Task: estimate the r2SCAN result for LaCu₂Pt₃ [No. 65].
Answer: mean separation ⟨d⟩ between platinum and its 6 closest neighbors 2.664 Å